CH3C(CH2)OH adsorbed on the Al/Co-terminated CoAl(110) surface was studied in rev-vdW-DF2, where its closest C(ads)–Co(surf) contact equals 1.98 Å, its closest C(ads)–Al(surf) contact equals 2.29 Å, its closest H(ads)–Co(surf) contact equals 1.74 Å, its closest O(ads)–Al(surf) contact equals 2.05 Å, its intra-adsorbate C–H bond length equals 1.18 Å and its maximum C–C bond distance in the adsorbate equals 1.50 Å.